Calculated properties

With r²SCAN, we obtain for monoclinic lead cadmium tin telluride (Pb$_{3}$CdSnTe$_{5}$) [Cm, no. 8] a mean atomic volume of 32.9 A^3/atom.